{"formula": "monoclinic Na2Ag5F8", "sg": "C2/m, #12", "xc": "r2SCAN", "calculated density [g/cm^3]": 5.57, "atomisation energy per atom [eV per atom]": 3.20}
{"formula": "CuCr2O7", "sg": "Cmcm", "xc": "r²SCAN+U", "calculated density [g/cm^3]": 2.97, "formation energy with respect to competing phases [meV atom⁻¹]": 15}
{"formula": "monoclinic Na2MgGeO4", "sg": "Pc, #7", "xc": "r2SCAN", "calculated density [g/cm^3]": 3.22, "formation energy with respect to competing phases [meV atom⁻¹]": -6, "atomisation energy per atom [eV per atom]": 4.60}
{"formula": "orthorhombic Y2Ir5B4", "sg": "Cmmm, #65", "xc": "r2SCAN", "calculated density [g/cm^3]": 12.78, "formation energy with respect to competing phases [meV atom⁻¹]": 229, "atomisation energy per atom [eV per atom]": 6.84, "DOS at the Fermi level [per eV per atom]": 0.33}
{"formula": "monoclinic Cs2Ta3I6Cl3", "sg": "C2/m, #12", "xc": "rev-vdW-DF2", "calculated density [g/cm^3]": 5.59, "formation energy with respect to competing phases [meV atom⁻¹]": 5}
{"formula": "trigonal K2NaAg3(CN)6", "sg": "P-31m, #162", "xc": "r2SCAN", "calculated density [g/cm^3]": 2.70, "formation energy with respect to competing phases [meV atom⁻¹]": 208, "atomisation energy per atom [eV per atom]": 4.81}
{"formula": "monoclinic LiCrP2S6", "sg": "P2/c, #13", "xc": "PBE", "calculated density [g/cm^3]": 2.24, "formation energy with respect to competing phases [meV atom⁻¹]": -22, "atomisation energy per atom [eV per atom]": 3.68}
{"formula": "CeFe2P2", "sg": "I4/mmm", "xc": "r2SCAN", "calculated density [g/cm^3]": 7.00, "formation energy with respect to competing phases [meV atom⁻¹]": 29, "atomisation energy per atom [eV per atom]": 4.89, "DOS at the Fermi level [per eV per atom]": 0.46}
{"formula": "Sr3PrMn4O12", "sg": "Amm2", "xc": "r2SCAN", "calculated density [g/cm^3]": 6.09, "formation energy with respect to competing phases [meV atom⁻¹]": 7, "DOS at the Fermi level [per eV per atom]": 0.06}
{"formula": "monoclinic CoPt3O4", "sg": "C2/c, #15", "xc": "r²SCAN+U", "calculated density [g/cm^3]": 12.48, "formation energy with respect to competing phases [meV atom⁻¹]": 224, "DOS at the Fermi level [per eV per atom]": 0.17}
{"formula": "monoclinic Li2Fe5S8", "sg": "P2, #3", "xc": "r2SCAN", "calculated density [g/cm^3]": 3.03, "formation energy with respect to competing phases [meV atom⁻¹]": 19, "atomisation energy per atom [eV per atom]": 4.07}
{"formula": "hexagonal YbCuBi", "sg": "P63mc, #186", "xc": "r2SCAN", "calculated density [g/cm^3]": 10.67, "atomisation energy per atom [eV per atom]": 3.29, "DOS at the Fermi level [per eV per atom]": 0.18}
{"formula": "AlOBr", "sg": "Pca21", "xc": "PBE", "calculated density [g/cm^3]": 2.98, "formation energy with respect to competing phases [meV atom⁻¹]": -5, "atomisation energy per atom [eV per atom]": 4.80}
{"formula": "monoclinic LuHfHO3", "sg": "P21, #4", "xc": "r2SCAN", "calculated density [g/cm^3]": 9.36, "formation energy with respect to competing phases [meV atom⁻¹]": 36}
{"formula": "orthorhombic Cr3F7", "sg": "Cmcm, #63", "xc": "r²SCAN+U", "calculated density [g/cm^3]": 3.26, "formation energy with respect to competing phases [meV atom⁻¹]": 65}
{"formula": "monoclinic CsRbO", "sg": "P2/m, #10", "xc": "r2SCAN", "calculated density [g/cm^3]": 4.06, "formation energy with respect to competing phases [meV atom⁻¹]": 21, "atomisation energy per atom [eV per atom]": 2.49}
{"formula": "monoclinic CoVO4", "sg": "P2/c, #13", "xc": "r²SCAN+U+rVV10", "calculated density [g/cm^3]": 5.37, "formation energy with respect to competing phases [meV atom⁻¹]": 52}
{"formula": "BaCu2O2", "sg": "C222", "xc": "r2SCAN", "calculated density [g/cm^3]": 5.02, "atomisation energy per atom [eV per atom]": 4.56}
{"formula": "La2MnC6Sb", "sg": "R3m", "xc": "r²SCAN+rVV10", "calculated density [g/cm^3]": 5.70, "formation energy with respect to competing phases [meV atom⁻¹]": 110, "atomisation energy per atom [eV per atom]": 6.42, "DOS at the Fermi level [per eV per atom]": 0.39}
{"formula": "anticotunnite Na2S", "xc": "r2SCAN", "calculated density [g/cm^3]": 2.04, "formation energy with respect to competing phases [meV atom⁻¹]": 35, "atomisation energy per atom [eV per atom]": 2.94, "expt.": "Na2S (Fm-3m): density 1.856 g/cm³ (293 K); Na2S (antifluorite, Fm-3m): cohesive energy 2.998 eV per atom"}
{"formula": "monoclinic TiGe2O6", "sg": "C2, #5", "xc": "PBE", "calculated density [g/cm^3]": 3.31, "formation energy with respect to competing phases [meV atom⁻¹]": 19, "atomisation energy per atom [eV per atom]": 5.56}
{"formula": "tetragonal Mn3N2", "sg": "I4/mmm, #139", "case": "spin-restricted", "xc": "PBE", "calculated density [g/cm^3]": 7.35, "atomisation energy per atom [eV per atom]": 4.45, "DOS at the Fermi level [per eV per atom]": 1.97}
{"formula": "ilmenite-type CoMnO3", "xc": "PBE+U", "calculated density [g/cm^3]": 5.31}
{"formula": "cubic Cs2HgMnCl6", "sg": "Fm-3m, #225", "xc": "r2SCAN", "calculated density [g/cm^3]": 4.31, "formation energy with respect to competing phases [meV atom⁻¹]": 13, "atomisation energy per atom [eV per atom]": 2.97}
{"formula": "rhombohedral Cs3Mn2O8", "sg": "R-3m, #166", "xc": "r2SCAN", "calculated density [g/cm^3]": 4.13, "formation energy with respect to competing phases [meV atom⁻¹]": -14, "atomisation energy per atom [eV per atom]": 4.15, "DOS at the Fermi level [per eV per atom]": 0.58}
{"formula": "monoclinic V2F7", "sg": "P2/c, #13", "xc": "r²SCAN+D4", "calculated density [g/cm^3]": 3.29}
{"formula": "rhombohedral SrAg4Sb2", "sg": "R-3m, #166", "xc": "PBE", "calculated density [g/cm^3]": 7.56, "formation energy with respect to competing phases [meV atom⁻¹]": 12, "atomisation energy per atom [eV per atom]": 2.76, "DOS at the Fermi level [per eV per atom]": 0.141}
{"formula": "orthorhombic Fe2Te", "sg": "Cmcm, #63", "xc": "r²SCAN+rVV10", "calculated density [g/cm^3]": 6.99, "atomisation energy per atom [eV per atom]": 4.11, "DOS at the Fermi level [per eV per atom]": 0.525}
{"formula": "gamma-MgH2", "sg": "Pbcn", "xc": "r2SCAN", "calculated density [g/cm^3]": 1.47, "formation energy with respect to competing phases [meV atom⁻¹]": -263, "atomisation energy per atom [eV per atom]": 2.39, "expt.": "MgH2 (P42/mnm): density 1.45 g/cm³, cohesive energy 2.27 eV per atom"}
{"formula": "monazite-type SrSeO4", "xc": "r2SCAN", "calculated density [g/cm^3]": 4.38, "formation energy with respect to competing phases [meV atom⁻¹]": -141, "atomisation energy per atom [eV per atom]": 4.47, "expt.": "density 4.25 g/cm³"}
{"formula": "CeRhTl5", "sg": "P4/mmm", "xc": "r2SCAN", "calculated density [g/cm^3]": 11.76, "formation energy with respect to competing phases [meV atom⁻¹]": 11, "atomisation energy per atom [eV per atom]": 3.09, "DOS at the Fermi level [per eV per atom]": 0.51}
{"formula": "cubic CrMnOsAl", "sg": "F-43m, #216", "xc": "r2SCAN", "calculated density [g/cm^3]": 9.85, "formation energy with respect to competing phases [meV atom⁻¹]": -26, "atomisation energy per atom [eV per atom]": 4.91, "DOS at the Fermi level [per eV per atom]": 0.31}